Simulation summary

Q: What does r2SCAN+D3(BJ) give for trigonal InGa7Se5S3 [P3m1, No. 156]?
A: The CBM effective mass is 0.19 m_0.